Computed values

When the gas-phase ion-pair formation e⁻ + nBuOH → CH3CH2CH2CH2O⁺ (rearranged) + H⁻ + e⁻ (parent molecule: 1-butanol) is calculated with PBE0-D3(BJ)//ωB97X-D3(BJ) (remark: not checked against measurements), the thermochemical threshold energy at 0 K is 9.72 eV. We ran CCSD(T)//ωB97X-D3(BJ) on the reaction SiF₃Br(g) + e⁻ → SiF₂Br(g) + F⁻(g) (remark: not checked against measurements) and found that its thermochemical threshold energy at 0 K is 3.55 eV. We ran r2SCAN-D4//ωB97X-D3(BJ) on the gas-phase dissociative electron attachment e⁻ + In(NEtMe)3 → In(NEtMe)2 + NEtMe⁻ (remark: not checked against measurements) and found that its thermochemical threshold energy at 0 K is 1.41 eV. We ran CCSD(T)//ωB97X-D3(BJ) on the gas-phase dissociative electron attachment e⁻ + AlCl2(SH) → AlCl2⁻ + SH (remark: not checked against measurements) and found that its thermochemical threshold energy at 0 K is 1.66 eV. We ran r2SCAN-D4//ωB97X-D3(BJ) on the gas-phase dissociative electron attachment e⁻ + NbCl5(CO) → NbCl4(CO)⁻ + Cl (remark: not checked against measurements) and found that its thermochemical threshold energy at 0 K is -0.06 eV. When the gas-phase dissociative ionization e⁻ + InCl(NEt2) → In(NEt2) + Cl⁺ + 2 e⁻ is calculated with ωB97M-V//ωB97X-D3(BJ) (remark: not checked against measurements), the thermochemical threshold energy at 0 K is 15.46 eV. When the gas-phase dissociative ionization e⁻ + WO2Et2 → W(O)Et2⁺ (rearranged) + O + 2 e⁻ is calculated with r2SCAN-D4//ωB97X-D3(BJ) (remark: not checked against measurements), the thermochemical threshold energy at 0 K is 14.16 eV. When the gas-phase dissociative electron attachment e⁻ + ZrCl(OMe)3 → Zr(OMe)3⁻ + Cl is calculated with ωB97M-V//ωB97X-D3(BJ) (remark: not checked against measurements), the thermochemical threshold energy at 0 K is 4.94 eV. When the gas-phase dissociative electron attachment e⁻ + SiH2(OSiMe3) → SiH(OSiMe3) + H⁻ is calculated with B2GP-PLYP-D3(BJ)//ωB97X-D3(BJ) (remark: not checked against measurements), the thermochemical threshold energy at 0 K is 1.92 eV. We ran B2GP-PLYP-D3(BJ)//ωB97X-D3(BJ) on the reaction SnCl₂(NH₂)₂(g) + e⁻ → SnCl(NH₂)₂(g) + Cl⁻(g) (remark: not checked against measurements) and found that its thermochemical threshold energy at 0 K is 0.22 eV. We ran ωB97M-V//ωB97X-D3(BJ) on the gas-phase ion-pair formation e⁻ + Ge(OEt)2 → Ge(OEt)⁺ + OEt⁻ + e⁻ (remark: not checked against measurements) and found that its thermochemical threshold energy at 0 K is 8.65 eV. We ran r2SCAN-D4//ωB97X-D3(BJ) on SnCl(NH₂)⁻ formation through loss of neutral NH₂ in DEA to gaseous SnCl(NH₂)₂ (remark: not checked against measurements) and found that its thermochemical threshold energy at 0 K is 0.32 eV. We ran ωB97M-V//ωB97X-D3(BJ) on the gas-phase dissociative ionization e⁻ + GeH2(tBu) → GeH(tBu)⁺ + H + 2 e⁻ (remark: not checked against measurements) and found that its thermochemical threshold energy at 0 K is 10.11 eV. When the gas-phase dissociative electron attachment e⁻ + Si(iPr)4 → Si(iPr)3⁻ + iPr is calculated with r2SCAN-D4//ωB97X-D3(BJ) (remark: not checked against measurements), the thermochemical threshold energy at 0 K is 2.16 eV. When the gas-phase dissociative ionization e⁻ + InMe2(SiH3) → InMe2 + SiH3⁺ + 2 e⁻ is calculated with B2GP-PLYP-D3(BJ)//ωB97X-D3(BJ) (remark: not checked against measurements), the thermochemical threshold energy at 0 K is 10.67 eV. When the gas-phase dipolar dissociation e⁻ + AlH(AsH₃) → AlH⁻ + AsH₃⁺ + e⁻ is calculated with CCSD(T)//ωB97X-D3(BJ) (remark: not checked against measurements; the neutral has a lower form), the thermochemical threshold energy at 0 K is 9.64 eV. When the gas-phase ion-pair formation e⁻ + LuMe → Lu⁺ + CH3⁻ + e⁻ is calculated with CCSD(T)//ωB97X-D3(BJ) (remark: not checked against measurements), the thermochemical threshold energy at 0 K is 8.31 eV. We ran ωB97M-V//ωB97X-D3(BJ) on the gas-phase dissociative electron attachment e⁻ + tBuNHNH2 → (CH3)3CNNH2 + H⁻ (parent molecule: tert-butylhydrazine) (remark: not checked against measurements) and found that its thermochemical threshold energy at 0 K is 2.60 eV. We ran CCSD(T)//ωB97X-D3(BJ) on the polar dissociation of an isolated SiHClI₂ molecule to SiHI₂⁺ and Cl⁻ by electron impact (remark: not checked against measurements) and found that its thermochemical threshold energy at 0 K is 8.26 eV. When the gas-phase dissociative ionization e⁻ + IrCl2Br → IrClBr⁺ + Cl + 2 e⁻ is calculated with B2GP-PLYP-D3(BJ)//ωB97X-D3(BJ) (remark: not checked against measurements; a ground state's spin is unsure), the thermochemical threshold energy at 0 K is 12.27 eV. We ran ωB97M-V//ωB97X-D3(BJ) on the gas-phase dissociative electron attachment e⁻ + MoCl5(SMe) → MoCl4(SMe)⁻ + Cl (remark: not checked against measurements; far from the other functionals; spin-contaminated) and found that its thermochemical threshold energy at 0 K is -2.88 eV. When the gas-phase DEA reaction e⁻ + HCl → Cl + H⁻ is calculated with r2SCAN-D4//ωB97X-D3(BJ) (remark: not checked against measurements), the thermochemical threshold energy at 0 K is 3.67 eV. We ran r2SCAN-D4//ωB97X-D3(BJ) on the gas-phase dissociative electron attachment e⁻ + InMe2(NCO) → InMe2⁻ + NCO (remark: not checked against measurements) and found that its thermochemical threshold energy at 0 K is 2.85 eV. When the electron-induced loss of a singly charged fluorine cation from gas-phase IF₆ leaving neutral IF₅ and 2 free electrons is calculated with PBE0-D3(BJ)//ωB97X-D3(BJ) (remark: not checked against measurements), the thermochemical threshold energy at 0 K is 18.57 eV. When the gas-phase dissociative ionization e⁻ + GaMe3(NHMe2) → GaMe2(NHMe2) + CH3⁺ + 2 e⁻ is calculated with r2SCAN-D4//ωB97X-D3(BJ) (remark: not checked against measurements), the thermochemical threshold energy at 0 K is 13.24 eV. When the gas-phase ion-pair formation e⁻ + GaBr3(py) → GaBr3⁻ + pyridine⁺ + e⁻ (py: pyridine) is calculated with PBE0-D3(BJ)//ωB97X-D3(BJ) (remark: not checked against measurements), the thermochemical threshold energy at 0 K is 8.30 eV. We ran r2SCAN-D4//ωB97X-D3(BJ) on the gas-phase dissociative ionization e⁻ + MoO(OEt) → MoO⁺ + OEt + 2 e⁻ (remark: not checked against measurements; a ground state's spin is unsure; a structure keeps a stray imaginary mode) and found that its thermochemical threshold energy at 0 K is 12.03 eV. When Br atom elimination from CrO₂Br upon gas-phase electron capture to leave the CrO₂⁻ anion is calculated with CCSD(T)//ωB97X-D3(BJ) (remark: not checked against measurements; some of this molecule's thresholds have a large triples correction; spin-contaminated), the thermochemical threshold energy at 0 K is 0.63 eV. When the gas-phase dissociative ionization e⁻ + InCp → In + Cp⁺ + 2 e⁻ is calculated with CCSD(T)//ωB97X-D3(BJ) (remark: not checked against measurements), the thermochemical threshold energy at 0 K is 11.63 eV. When the gas-phase ion-pair formation e⁻ + BMe(AsH3) → B(AsH3)⁺ + CH3⁻ + e⁻ is calculated with ωB97M-V//ωB97X-D3(BJ) (remark: not checked against measurements; a ground state's spin is unsure), the thermochemical threshold energy at 0 K is 10.46 eV. When the gas-phase dissociative ionization e⁻ + HfCp2F → HfCpF + Cp⁺ + 2 e⁻ is calculated with ωB97M-V//ωB97X-D3(BJ) (remark: not checked against measurements; spin-contaminated), the thermochemical threshold energy at 0 K is 12.78 eV. When the reaction GaCl₂(NH₃)(g) + e⁻ → GaCl(NH₃)(g) + Cl⁻(g) is calculated with B2GP-PLYP-D3(BJ)//ωB97X-D3(BJ) (remark: not checked against measurements), the thermochemical threshold energy at 0 K is -0.96 eV.